Formula  Case  Functional  Remark  A_iso(¹⁷O) [MHz]  Smallest-magnitude principal value of the ¹⁷O hyperfine tensor [MHz]  Principal ¹⁷O hyperfine coupling constant of intermediate magnitude [MHz]  ¹⁷O HFC tensor principal value of greatest magnitude [MHz]
amorphous phase of InGaZnO4 (3 K/ps quench)  O atom (neighbours Ga at 1.86 Å (which has 4 O), Ga at 1.89 Å (3 O), Zn at 1.96 Å (4 O); 2.89 Å from the defect) at an O vacancy (charge +1; the missing O was bonded to 1 Ga and 2 Zn; nearest metals Ga at 1.8 Å, Zn at 2.1 Å, Zn at 2.1 Å, Zn at 3.2 Å and Zn at 3.5 Å)  HSE06 on r2SCAN geometries  not checked against measurements; a learned potential made the glass; this form is never the stable one in HSE06  -68.4  -58.4  -58.8  -88.0
a-In–Ga–Zn–O with cation ratio In:Ga:Zn = 1:3:2  O atom (neighbours Ga at 1.80 Å (which has 4 O), Zn at 1.94 Å (5 O), Zn at 1.95 Å (4 O); 2.33 Å from the defect) at interstitial H (charge 0; as H on metal; nearest metals Zn at 1.9 Å, Zn at 2.5 Å, Ga at 2.5 Å, Zn at 2.7 Å and Ga at 3.0 Å)  HSE06 on r2SCAN geometries  a learned potential made the glass; the structure isn't a minimum in HSE06; this form is never the stable one in HSE06  -21.5  -3.2  -3.7  -57.5
amorphous In-Zn oxide (In:Zn = 1:2)  O atom (neighbours Zn at 1.99 Å (which has 4 O), Zn at 2.01 Å (4 O), Zn at 2.02 Å (4 O), In at 2.05 Å (5 O); 2.55 Å from the defect) at an O vacancy (charge +1; the missing O was bonded to 2 In and 1 Zn; nearest metals Zn at 1.7 Å, In at 2.1 Å, In at 2.1 Å, Zn at 2.9 Å and Zn at 3.2 Å)  LAK on r2SCAN geometries  not checked against measurements; a learned potential made the glass; this form is never the stable one in HSE06  -26.8  -17.8  -18.3  -44.3
amorphous indium-zinc oxide (2:1 In:Zn)  O atom (neighbours Zn at 2.09 Å (which has 5 O), Zn at 2.14 Å (5 O), In at 2.22 Å (6 O), In at 2.25 Å (5 O); 2.76 Å from the defect) at an O vacancy holding one H (charge 0; as H on metal; the missing O was bonded to 3 In; nearest metals In at 2.0 Å, In at 2.0 Å, In at 2.7 Å, In at 3.4 Å and In at 3.5 Å)  r²SCAN  not checked against measurements; a learned potential made the glass; it may ionize in a larger cell; this form is never the stable one in HSE06  -39.2  -29.5  -30.0  -58.1
a-In–Ga–Zn–O with cation ratio In:Ga:Zn = 1:3:6  O atom (neighbours Ga at 1.87 Å (which has 3 O), Zn at 1.89 Å (3 O), Zn at 1.91 Å (4 O); 2.96 Å from the defect) at an O vacancy (charge +1; the missing O was bonded to 1 Ga and 3 Zn; nearest metals Zn at 1.8 Å, Ga at 1.8 Å, Zn at 2.4 Å, Zn at 2.7 Å and Zn at 3.3 Å)  HSE06 on r2SCAN geometries  not checked against measurements; a learned potential made the glass; this form is never the stable one in HSE06  -52.0  -42.8  -43.2  -70.0
amorphous In-Ga-Zn oxide (In:Ga:Zn = 5:1:6)  O atom (neighbours Zn at 1.87 Å (which has 4 O), Zn at 1.96 Å (4 O), In at 2.10 Å (5 O); H at 2.27 Å; 2.27 Å from the defect) at interstitial H (charge 0; as H on metal; nearest metals Zn at 1.8 Å, Zn at 1.8 Å, In at 2.1 Å, Zn at 2.9 Å and In at 3.5 Å)  LAK on r2SCAN geometries  a learned potential made the glass; the structure isn't a minimum in HSE06; this form is never the stable one in HSE06  -32.0  -9.6  -9.9  -76.7
amorphous In2O3 (a-In2O3)  O atom (neighbours In at 2.14 Å (which has 5 O), In at 2.14 Å (5 O), In at 2.22 Å (5 O); 2.38 Å from the defect) at an O vacancy (charge +1; the missing O was bonded to 4 In; nearest metals In at 1.9 Å, In at 2.2 Å, In at 2.2 Å, In at 2.7 Å and In at 4.0 Å)  LAK on r2SCAN geometries  not checked against measurements; a learned potential made the glass; it may ionize in a larger cell; this form is never the stable one in HSE06  -29.3  -21.0  -21.5  -45.6
amorphous In-Ga oxide (In:Ga = 1:1)  O atom (neighbours Ga at 1.89 Å (which has 4 O), Ga at 1.95 Å (4 O), Ga at 2.00 Å (5 O); 2.4 Å from the defect) at an O vacancy holding two H (charge +1; as H2; the missing O was bonded to 3 Ga; nearest metals Ga at 1.8 Å, Ga at 2.2 Å, Ga at 2.3 Å, Ga at 3.3 Å and In at 3.4 Å)  LAK on r2SCAN geometries  not checked against measurements; a learned potential made the glass; it may ionize in a larger cell; this form is never the stable one in HSE06  -56.5  -50.3  -50.5  -68.8
amorphous gallium-zinc oxide (1:1 Ga:Zn)  O atom (neighbours Zn at 1.92 Å (which has 4 O), Zn at 1.93 Å (5 O), Zn at 1.99 Å (4 O), Zn at 2.07 Å (4 O); 2.49 Å from the defect) at interstitial H (charge 0; as H on metal; nearest metals Zn at 1.7 Å, Zn at 2.4 Å, Ga at 2.6 Å, Zn at 2.9 Å and Ga at 3.0 Å)  HSE06 on r2SCAN geometries  a learned potential made the glass; this form is never the stable one in HSE06  -41.4  -20.5  -20.7  -83.0
amorphous gallium-zinc oxide (2:1 Ga:Zn)  O atom (neighbours Ga at 1.87 Å (which has 5 O), Ga at 1.92 Å (5 O), Zn at 1.93 Å (3 O); 1.81 Å from the defect) at an O vacancy holding one H (charge 0; as H on metal; the missing O was bonded to 2 Ga and 1 Zn; nearest metals Ga at 1.9 Å, Ga at 2.0 Å, Zn at 2.1 Å, Ga at 2.6 Å and Zn at 3.1 Å)  LAK on r2SCAN geometries  not checked against measurements; a learned potential made the glass; this form is never the stable one in HSE06  -80.0  -63.0  -64.0  -112
a-In–Ga–Zn–O with cation ratio In:Ga:Zn = 1:1:2  O atom (neighbours Ga at 1.88 Å (which has 4 O), Zn at 1.88 Å (3 O), Zn at 2.02 Å (4 O); 3.17 Å from the defect) at an O vacancy (charge +1; the missing O was bonded to 3 In and 1 Zn; nearest metals In at 2.0 Å, Zn at 2.0 Å, In at 2.4 Å, In at 2.8 Å and Zn at 3.7 Å)  r²SCAN  not checked against measurements; a learned potential made the glass; this form is never the stable one in HSE06  -50.2  -40.0  -40.2  -70.4